Computed values

rev-vdW-DF2 run on single Ga_N substitution 2.1 Å below the (100) surface of TiN (remark: run without spin, though it may be magnetic) finished: height of Ga above the clean surface's top atoms = -1.93 Å, displacement of Ga from the lattice site = 0.21 Å, distance from Ga to the nearest Ti = 2.28 Å, Bader charge of Ga = -0.90 e, largest displacement of a host atom = 0.52 Å
rev-vdW-DF2 run on one Ga_N substitutional defect at 0.8 Å depth under the ε-TaN(10-11) surface with N termination, off-site relaxation of Ga finished: height of Ga above the clean surface's top atoms = 0.61 Å, displacement of Ga from the lattice site = 1.55 Å, distance from Ga to the nearest N = 2.16 Å, distance from Ga to the nearest Ta = 2.65 Å, Bader charge of Ga = -0.16 e, largest displacement of a host atom = 0.16 Å